{"compound": "N on Si's site with added H near the interface of SiO2 on Si0.75Ge0.25(001) strained to Si", "system": "8.1 Å into the Si0.75Ge0.25 from interface 1", "method": "r2SCAN", "remark": "one site in one model; the passivant doesn't stay bonded at the defect; not checked against measurements", "binding energy (positive if bound) relative to interstitial H 8.3 Å into the Si0.75Ge0.25 (Fermi level at the VBM of Si0.75Ge0.25) [eV]": 1.71, "binding energy (positive if bound) relative to interstitial H 8.3 Å into the Si0.75Ge0.25 (Fermi level at mid-gap of Si0.75Ge0.25) [eV]": 1.92, "binding energy (positive if bound) relative to interstitial H 8.3 Å into the Si0.75Ge0.25 (Fermi level at the CBM of Si0.75Ge0.25) [eV]": 1.36}